First-principles data

We ran rev-vdW-DF2 on the reaction AlH(CH3)2* → Al(CH3)2* + H* on Al-terminated Al3Ta(110) precovered with 8.6 CH3 per nm² (1.4 nm² cell) (remark: the layer has a lower arrangement that the search missed; the layer rearranges into a higher form than its reference, and a lower one may exist) and found that its aluminum-hydrogen distance in the activated complex (bond being broken) is 2.26 Å, its ν$_{imag}$ of the transition state (magnitude, slab frozen) is 65 cm^-1 and its E$_{ZPE}$(TS) − E$_{ZPE}$(IS) is 0.01 eV.